DFT results

a wurtzite Ga0.67Sc0.33N(0001) capacitor with N-terminated MoN(0001) electrodes under short-circuit boundary conditions (8 cation layers, cation-ordered alloy with the minority species in zigzag chains, NiAs-structured MoN strained into lattice match with the film, sharp-interface monodomain model) was studied in RPBE on r2SCAN+rVV10 geometries (remark: not checked against measurements; an electrode reconstructed), where its out-of-plane electric field E_film (negative if opposed to the polarization P) equals -1.2 MV/cm.